Calculated properties

compound, system, method, remark, result
gaseous PtCl2(tmeda), name: dichloro(tetramethylethylenediamine)platinum, B2GP-PLYP-D3(BJ)//ωB97X-D3(BJ), not checked against measurements, vertical ionization energy 7.83 eV; adiabatic ionization energy 7.62 eV; adiabatic electron affinity (the anion is in loosely held pieces) 0.31 eV; anion vertical detachment energy (the anion is in loosely held pieces) 3.97 eV
gaseous SeH(OSiMe3), name: hydrido(trimethylsiloxo)selenium, r²SCAN-D4//ωB97X-D3(BJ), not checked against measurements, vertical ionization energy 8.63 eV; adiabatic ionization energy 8.05 eV; adiabatic electron affinity 1.18 eV; anion vertical detachment energy 2.80 eV
gaseous Te(NEtMe)2, name: bis(ethylmethylamido)tellurium, ωB97M-V//ωB97X-D3(BJ), not checked against measurements, vertical ionization energy 7.81 eV; adiabatic electron affinity 0.42 eV; anion vertical detachment energy 1.84 eV
gaseous Nb(OEt)2, name: diethoxoniobium, CCSD(T)//ωB97X-D3(BJ), not checked against measurements, vertical ionization energy 6.79 eV; adiabatic ionization energy 6.55 eV; adiabatic electron affinity 0.56 eV; anion vertical detachment energy 0.57 eV
gaseous SeCl(NEt2), name: chloro(diethylamido)selenium, ωB97M-V//ωB97X-D3(BJ), not checked against measurements, vertical ionization energy 8.58 eV; adiabatic electron affinity (the anion is in loosely held pieces) 1.76 eV; anion vertical detachment energy (the anion is in loosely held pieces) 4.27 eV
gaseous Te(NH2)(NEt2), name: amido(diethylamido)tellurium, CCSD(T)//ωB97X-D3(BJ), not checked against measurements, vertical ionization energy 7.92 eV; adiabatic electron affinity 0.37 eV; anion vertical detachment energy 1.52 eV
gaseous AsMe2(OiPr), name: isopropoxydimethylarsine, PBE0-D3(BJ)//ωB97X-D3(BJ), not checked against measurements, vertical ionization energy 8.56 eV; adiabatic ionization energy 7.84 eV